Computed values

At the SCAN level, Al₄InP₄Sb (R3m) (+1% biaxial strain in the (0001) plane) shows a hole effective mass (harmonic mean over directions) of 0.282 m_e.